DFT results

| Crystal | System | Functional | Remark | Mean bond distance of the stretching bonds [angstrom] |
|---|---|---|---|---|
| hydroxylated α-Al2O3(0001) surface with 15.3 bridging OH groups per nm² | band of the O-H stretch of hydrogen-bonded OH bonded to two Al and Hf (2 modes per cell) at the reacting site after the step O-H* + HfBr4 → O-HfBr3* + HBr, 1.4 nm² supercell | rev-vdW-DF2 | the product may have lower forms | 1.000 |
| OH-terminated amorphous SiO2 (4.1 OH nm⁻²) | band of the symmetric N-C stretch of CH3 bonded to N (one mode per cell) at the reacting site after the step O-H* + O-Hf(C5H5)(NMe2)2* → (O)2Hf(C5H5)(NMe2)* + HNMe2 (earlier: HfCp(NMe2)3 binds at O-H and loses NMe2 as HNMe2), 1.5 nm² supercell | rev-vdW-DF2 | one small patch, and a learned potential made the glass; the product may have lower forms | 1.472 |